r2SCAN run on rhombohedral Ti₇Cd₃C₄ (R3̄m) finished: volumetric mass density = 6.00 g cm⁻³, decomposition energy (negative if stable) = 42 meV/atom, atomization energy per atom = 5.41 eV atom⁻¹, N(E_F) = 0.34 per eV per atom
r2SCAN run on orthorhombic Zn₅Ga₁₂O₂N₁₄ (Pnnm) finished: volumetric mass density = 6.02 g cm⁻³, decomposition energy (negative if stable) = 71 meV/atom, atomization energy per atom = 4.07 eV atom⁻¹
r2SCAN+rVV10 run on orthorhombic In₄Te₂Se (Pnnm) finished: volumetric mass density = 6.13 g cm⁻³, atomization energy per atom = 3.04 eV atom⁻¹
r2SCAN+rVV10 run on monoclinic Cs₂HgGeTe₄ (C2/c) finished: volumetric mass density = 5.31 g cm⁻³, decomposition energy (negative if stable) = 1 meV/atom, atomization energy per atom = 2.71 eV atom⁻¹